crystal  system  functional  remark  O 1s binding energy shift without final-state effects, relative to the O average in the defect-free film [eV]  O 1s binding energy shift in the initial-state approximation, relative to the same atom without the defect [eV]
amorphous In-Ga-Zn oxide (In:Ga:Zn = 1:3:2)  O atom (bonded to 1 In, 1 Ga and 1 Zn; 2.84 Å from the defect) at an O vacancy holding two H (charge 0; as two H on metals; the missing O was bonded to 2 Ga and 1 Zn; nearest metals Ga at 1.9 Å, Ga at 2.0 Å, Zn at 2.2 Å, Ga at 3.1 Å and Ga at 3.2 Å)  r2SCAN  not checked against measurements; a learned potential made the glass; with the core hole its sign may differ  -0.30  -0.25
amorphous In-Zn oxide (In:Zn = 1:1)  O atom (bonded to 2 In and 2 Zn; 2.99 Å from the defect) at an O vacancy (charge +2; the missing O was bonded to 3 In and 1 Zn; nearest metals Zn at 2.1 Å, In at 2.2 Å, In at 2.5 Å, In at 2.7 Å and Zn at 3.4 Å)  r2SCAN  not checked against measurements; a learned potential made the glass; without the cell's charged background, about 0.2 eV higher per unit of positive charge; with the core hole its sign may differ  0.14  0.27
amorphous In-Zn mixed oxide with a molar In-to-Zn ratio of 1:3  O atom (bonded to 4 Zn; 2.72 Å from the defect) at an O vacancy (charge 0; the missing O was bonded to 1 In and 3 Zn; nearest metals Zn at 1.6 Å, Zn at 1.8 Å, In at 1.9 Å, Zn at 3.1 Å and Zn at 3.2 Å)  r2SCAN  not checked against measurements; a learned potential made the glass; it may ionize in a larger cell; with the core hole its sign may differ  0.03  0.16
amorphous InGaZnO4  O atom (bonded to 2 In and 2 Ga; 3.74 Å from the defect) at an O vacancy (charge 0; the missing O was bonded to 2 In, 1 Ga and 1 Zn; nearest metals In at 1.9 Å, Zn at 2.0 Å, Ga at 2.0 Å, In at 2.1 Å and Zn at 3.3 Å)  r2SCAN  not checked against measurements; a learned potential made the glass; with the core hole its sign may differ  0.33  -0.21